Simulation summary

formula & space group & case & functional & remark & result \\
\hline
zirconium diboride & P6/mmm & Ga-on-Zr substitution, element-rich limits at μi = μi(pure element) or where a vacancy formation energy reaches zero, other compounds neglected & DFT (r2SCAN) & not checked against measurements; may not be converged with the cell's size & heat of solution of bulk gallium at the Zr-rich limit 5.29 eV; heat of solution of bulk gallium at the B-rich limit 2.09 eV \\
a-InGaZnO (In:Ga:Zn = 2:3:1) & - & O atom (neighbours Ga at 2.02 Å (which has 5 O), In at 2.11 Å (4 O), In at 2.14 Å (5 O); 2.54 Å from the defect) at an O vacancy (charge 0; the missing O was bonded to 2 In and 2 Ga; nearest metals Ga at 1.6 Å, In at 2.0 Å, In at 2.2 Å, Ga at 2.2 Å and Zn at 3.5 Å) & r²SCAN with half a core hole & such values missed their lab check; a learned potential made the glass & shift in the O K-edge absorption threshold with respect to the same atom without the defect -0.33 eV; O K-edge XANES centroid shift (same atom, with defect minus without) -0.10 eV \\